First-principles data

According to DFT-r2SCAN, a Sn dopant on a Hf site in Hf3N [P6_322, no. 182] (1 of 18 replaced) has a density of states within about 0.4 eV of the Fermi level of 0.460 states/eV per atom.
At the optB86b-vdW level, CaAu2Al [P6_3/mmc, no. 194] shows a density of states within about 0.4 eV of the Fermi level of 0.401 states/eV per atom.
At the DFT-PBEsol level, Sb substituting for Cu (6-fold site) in Ti3Cu3O [Fd-3m] (1 in 12) shows a density of states within about 0.4 eV of the Fermi level of 0.867 states/eV per atom.
At the DFT-PBEsol level, a Mn dopant on a Mo site (site 2 of 3) in TiNbMo6 [P4/mmm, no. 123] (1 of 24 replaced) shows a density of states within about 0.4 eV of the Fermi level of 0.653 states/eV per atom.